Simulation summary

According to MS2, hexagonal ordered Sn0.5Ge0.5 [P63mc, no. 186] (remark: doubtful: it includes the strain energy of another functional's geometry) has a relative energy vs. the Amm2 polymorph of -75.92 meV per atom.

At the HSE level, tetragonal HgSnSeTe [P4/mmm, no. 123] (remark: doubtful: it includes the strain energy of another functional's geometry) shows a relative energy vs. the Amm2 polymorph of -83.47 meV per atom.

According to GGA-PBEsol, tetragonal BaTiO3 [P4mm, no. 99] has a relative energy vs. the Amm2 polymorph of 0.81 meV per atom.

At the r²SCAN level, CoCu [Pm-3m] (remark: doubtful: it includes the strain energy of another functional's geometry) shows a relative energy vs. the Amm2 polymorph of 197.5 meV per atom.

According to BEEF-vdW, WIr2Co [Ama2] (remark: doubtful) has a relative energy vs. the Amm2 polymorph of 7.14 meV per atom.

According to RPA@r²SCAN, SrSnS2 [R-3m] (remark: doubtful: it includes the strain energy of another functional's geometry) has a relative energy vs. the Amm2 polymorph of 57.26 meV per atom.